Simulation summary

formula & space group & case & theory & remark & result \\
\hline
trigonal TiCuAl3 (11-20) & #156 & film 6.2 angstroms in thickness & DFT (PBEsol) & - & density of states within about 0.2 eV of the Fermi level 0.782 states/eV per atom \\
orthorhombic zirconium monogermanide (1 0 0) & #62 & film 14.2 angstroms in thickness & DFT (PBEsol) & - & density of states within about 0.2 eV of the Fermi level 0.522 states/eV per atom \\
Ba2N & R-3m & (10-11) surface, 16.8 Å film & AM05 & - & density of states within about 0.2 eV of the Fermi level 0.470 states/eV per atom \\
tetragonal Pd4Se (0 0 1) & #114 & film 11.3 angstroms in thickness & DFT (PBEsol) & - & density of states within about 0.2 eV of the Fermi level 0.642 states/eV per atom \\
tungsten phosphide & - & (100)-cut slab, approximately 9 Å thick, with C on the outermost P sites & DFT (PBE) & - & density of states within about 0.2 eV of the Fermi level 0.607 states/eV per atom \\
rhombohedral silver & #166 & - & DFT (PBE) & - & density of states within about 0.2 eV of the Fermi level 0.274 states/eV per atom; mean Fermi velocity 12.99 10⁵ m/s \\
tantalum & - & (001)-cut slab, approximately 13 Å thick, with Ag on the outermost Ta sites & DFT (PBEsol) & - & density of states within about 0.2 eV of the Fermi level 0.916 states/eV per atom \\
cubic AuGe2 (3 1 1) & #225 & film 3.7 angstroms in thickness & DFT (PBEsol) & - & density of states within about 0.2 eV of the Fermi level 0.390 states/eV per atom \\
marcasite-type sodium superoxide (0 1 0) & - & film 13.9 angstroms in thickness & DFT (r2SCAN) & - & density of states within about 0.2 eV of the Fermi level 0.994 states/eV per atom \\
NaHg2 & - & (10-10)-cut slab, approximately 14 Å thick, with Al on the outermost Hg sites & DFT (PBE) & doubtful & density of states within about 0.2 eV of the Fermi level 0.444 states/eV per atom \\
MoSi3C4 & P3m1 & - & r2SCAN+rVV10 & - & density of states within about 0.2 eV of the Fermi level 0.160 states/eV per atom \\
orthorhombic TiNbAl4 (0 1 0) & #38 & film 5.9 angstroms in thickness & DFT (PBE) & - & density of states within about 0.2 eV of the Fermi level 0.767 states/eV per atom \\
orthorhombic CoNiGeSi (0 1 0) & #26 & film 17.7 angstroms in thickness & AM05 & - & density of states within about 0.2 eV of the Fermi level 0.386 states/eV per atom \\
hexagonal ordered CuTe0.5Se0.5 (11-20) & #187 & film 8.1 angstroms in thickness & DFT (PBE) & - & density of states within about 0.2 eV of the Fermi level 0.722 states/eV per atom \\
Mo & - & (110) film, about 9 Å thick, with Ta for the outermost Mo & DFT (PBE) & - & density of states within about 0.2 eV of the Fermi level 0.686 states/eV per atom \\
cubic iron (0 0 1) & #225 & film 6.8 angstroms in thickness & DFT (PBEsol) & doubtful & density of states within about 0.2 eV of the Fermi level 0.936 states/eV per atom; spin polarisation near the Fermi level -24.86 %; largest spin moment on one atom 2.543 μB \\
PtFe & - & (110)-cut slab, approximately 8 Å thick, with Co on the outermost Fe sites & DFT-LDA & - & density of states within about 0.2 eV of the Fermi level 1.241 states/eV per atom; spin polarisation near the Fermi level -46.37 %; largest spin moment on one atom 2.838 μB \\
MoFe2B4 & - & (001) film, about 12 Å thick & DFT (PBE) & - & density of states within about 0.2 eV of the Fermi level 0.486 states/eV per atom; spin polarisation near the Fermi level -47.32 %; largest spin moment on one atom 1.663 μB \\
rhombohedral Ni2Cu3 & #166 & - & DFT (PBEsol) & - & density of states within about 0.2 eV of the Fermi level 0.678 states/eV per atom \\
monoclinic TaSnSe4 & #10 & ultrathin sheet, 1L & rev-vdW-DF2 & - & density of states within about 0.2 eV of the Fermi level 0.434 states/eV per atom \\
hexagonal Au2AgSn (11-20) & #187 & film 4.2 angstroms in thickness & DFT-LDA & - & density of states within about 0.2 eV of the Fermi level 0.437 states/eV per atom \\
orthorhombic TiTaSi4 (1 1 0) & #22 & film 4.1 angstroms in thickness & DFT (PBEsol) & - & density of states within about 0.2 eV of the Fermi level 0.587 states/eV per atom \\
monoclinic Cr3Te4 (1 1 0) & #12 & film 3.7 angstroms in thickness & DFT (PBE) & - & density of states within about 0.2 eV of the Fermi level 0.422 states/eV per atom; spin polarisation near the Fermi level 100 %; largest spin moment on one atom 4.241 μB \\
hcp aluminum (11-20) & #194 & film 9.9 angstroms in thickness & DFT (PBEsol) & - & density of states within about 0.2 eV of the Fermi level 0.505 states/eV per atom \\
HfNbC2 & P-6m2 & (11-20) surface, 6.4 Å film & DFT (PBEsol) & - & density of states within about 0.2 eV of the Fermi level 0.616 states/eV per atom \\
cubic Li2ZnGe (1 1 0) & #216 & film 4.3 angstroms in thickness & DFT (PBEsol) & doubtful & density of states within about 0.2 eV of the Fermi level 0.126 states/eV per atom \\
Cu & - & (001) film, about 11 Å thick, with Pd for the outermost Cu & DFT (PBE) & - & density of states within about 0.2 eV of the Fermi level 0.520 states/eV per atom \\
orthorhombic TaNbWC3 (0 1 0) & #44 & film 6.7 angstroms in thickness & RPBE & - & density of states within about 0.2 eV of the Fermi level 0.496 states/eV per atom \\
cubic NaIn & #227 & - & DFT-LDA & - & density of states within about 0.2 eV of the Fermi level 0.272 states/eV per atom; mean Fermi velocity 7.286 10⁵ m/s \\
NaCl-type tin arsenide (0 0 1) & - & film 11.4 angstroms in thickness & RPBE+D3 & doubtful & density of states within about 0.2 eV of the Fermi level 0.448 states/eV per atom \\
orthorhombic W2MoGe2Si4 (1 0 0) & #42 & film 9.2 angstroms in thickness & r2SCAN+SOC & - & density of states within about 0.2 eV of the Fermi level 0.505 states/eV per atom \\
monoclinic Cu3Al4 (1 0 0) & #12 & film 8.7 angstroms in thickness & DFT (PBE) & doubtful & density of states within about 0.2 eV of the Fermi level 0.395 states/eV per atom \\